Calculated properties

SnIrCa in P31m, neutral vacant iridium site (next to 3 Ca and 6 Sn), simulation box of 27 atoms; r2SCAN meta-GGA; DOS within ~0.4 eV of EF 0.538 states/eV per atom
Hf5TiRh8In2 in P2/m; r2SCAN meta-GGA; DOS within ~0.4 eV of EF 0.657 states/eV per atom; mixing enthalpy with respect to R-3m Hf₃Rh₄In and R-3m Ti₃Rh₄In 2.425 meV/atom
Pt₃Mg₅ in P-1; r2SCAN meta-GGA; DOS within ~0.4 eV of EF 0.334 states/eV per atom
Mo₃TaS₆Te₂ in Cm; HISS; DOS within ~0.4 eV of EF 0.181 states/eV per atom